LDA (VWN) gives BiSbS2F2 in Pmn21 (remark: doubtful: it includes the strain energy of another functional's geometry) an energy of mixing from BiSF and SbSF in the Pnma structure of 4.077 meV/atom.